Computed values

With mBEEF, we obtain for FeCo₅ intermetallic in Cmmm, orthorhombic a D(E) averaged from about 0.2 eV below to about 0.2 eV above EF of 0.556 states/eV per atom, a degree of spin polarisation around EF of -52.56 % and a maximum local spin moment of 2.913 μ_B.
Calculations on Fe₃Pd₂Ni intermetallic in Imma, orthorhombic (-0.8% (001) biaxial strain) with PBEsol+DMFT yield a largest screened d-shell local moment in the paramagnetic phase of 2.587 μ_B and a maximum instantaneous local moment of a d shell of 2.791 μ_B.
With mBEEF, we obtain for TiVWCo₉ intermetallic in R3m, rhombohedral a calculated band gap of 0.00 eV.
With DFT (PBEsol), we obtain for barium hexafluoronickelate(IV) in R-3m, rhombohedral (ε_biax = +4.5% in the (0001) plane, all other strains zero) a calculated band gap of 1.46 eV.
Calculations on the cesium mercury gallium fluoride CsHgGaF₆ in P312, trigonal ([11-20], [1-100] shear strain component = +3%) with DFT (PBEsol) yield an electron effective mass of 0.73 mₑ.
With DFT-LDA, we obtain for mercuric oxide in P6₃mc, hexagonal (remark: doubtful) an E − E_rocksalt of 11.46 meV/atom.
Calculations on YbCo₂Ga₂ intermetallic in I4/mmm, tetragonal (-2% (001) biaxial strain) with DFT-LDA yield an average volume per atom of 14.9 Å³ per atom.
With DFT (PBEsol), we obtain for the tungsten telluride W₅Te₈ in C2/m, monoclinic a D(E) averaged from about 0.4 eV below to about 0.4 eV above EF of 0.558 states/eV per atom.